{"formula": "cubic Ti3AlC", "sg": "No. 221", "xc": "PET-OMAD-S (machine-learned potential)", "formation energy [eV atom⁻¹]": -0.6}
{"formula": "monoclinic WSnPtS6", "sg": "No. 8", "xc": "BEEF-vdW", "formation energy [eV atom⁻¹]": -0.4}
{"formula": "tetragonal Cs3Ag2Cl2Br3", "sg": "No. 139", "xc": "r2SCAN meta-GGA", "formation energy [eV atom⁻¹]": -1.5}
{"formula": "tetragonal TaAu", "sg": "No. 129", "case": "4/4 superlattice", "xc": "r2SCAN meta-GGA", "formation energy [eV atom⁻¹]": -0.1}
{"formula": "orthorhombic La3Y3Zn3AlIn2", "sg": "No. 44", "xc": "TM", "remark": "doubtful: it includes the strain energy of another functional's geometry", "formation energy [eV atom⁻¹]": -0.4}
{"formula": "cubic Ag3VSe4", "sg": "No. 215", "xc": "optB88-vdW", "formation energy [eV atom⁻¹]": -0.3}
{"formula": "hexagonal BaAgBi", "sg": "No. 194", "xc": "DFT (PBEsol)", "formation energy [eV atom⁻¹]": -0.7}
{"formula": "tetragonal YCu4Zn2", "sg": "No. 139", "xc": "DFT-LDA", "formation energy [eV atom⁻¹]": -0.3}